GeBiSb3Te7 [P3m1], neutral vacancy on the tellurium sublattice (VTe) (site 1 of 7), supercell of 36 atoms | rev-vdW-DF2 | mean outward shift of the defect site's first shell of neighbours: -0.154 Å | largest shift of a host atom: 0.159 Å
Ge3Si3N8 [R3], neutral N vacancy (next to 2 Ge and 1 Si), 28-atom cell | DFT-PBEsol | mean outward shift of the defect site's first shell of neighbours: -0.102 Å | largest shift of a host atom: 0.282 Å
Cd2HgS2Te [P3m1], neutral Cd vacancy (next to 1 S and 3 Te), 24-atom cell | DFT-PBEsol | mean outward shift of the defect site's first shell of neighbours: -0.364 Å | largest shift of a host atom: 0.393 Å
NaMnO2 [P2/c], neutral Mn vacancy, 32-atom cell | DFT-PBE | mean outward shift of the defect site's first shell of neighbours: 0.171 Å | largest shift of a host atom: 0.688 Å